DFT results

With r2SCAN, we obtain for rhombohedral In2Al3N3P2 (R3m) a density of states within about 0.2 eV of the Fermi level of 0.063 states/eV per atom.

Calculations on trigonal AcHgO6I (P312) (+3% (0001) biaxial strain, out-of-plane dimension fixed) with HSE06 yield a calculated band gap of 2.8 eV.

Calculations on monoclinic ScGaAl2N4 (Cm) with PBEsol yield a lowest optical phonon at the zone centre (negative if imaginary) of 171.5 cm⁻¹, a mean electronic relative permittivity of 5.583 and a long-wavelength refractive index (mean over directions) of 2.363.

With rVV10, we obtain for InSiTe3 (P-31m) (-0.8% uniaxial strain along [1-100]) a lowest optical phonon at the zone centre (negative if imaginary) of 26.36 cm⁻¹.